Simulation summary

We ran HSE06 hybrid DFT on the (110) surface of CoSbS (P213) (ending in 2 Sb over CoSbS, from the bulk band edges) and found that its electron affinity (EA) is 3.58 eV.

We ran HSE06 hybrid DFT on the (011) surface of LaY7O12 (I212121) (ending in O over YO, from the bulk band edges) and found that its electron affinity (EA) is 0.22 eV.

We ran r2SCAN meta-GGA on the (112̄0) facet of Sc₇BCl₁₂ (R3, #146) (Cl termination above Cl, Cl and Sc, from the bulk band edges) and found that its electron affinity (EA) is 3.85 eV.

When the (001) surface of KNiGa2(PO4)3·2H2O (C2/c) (ending in O over half a plane of H and OH, from the bulk band edges) is calculated with HSE06 hybrid DFT, the electron affinity (EA) is 2.80 eV.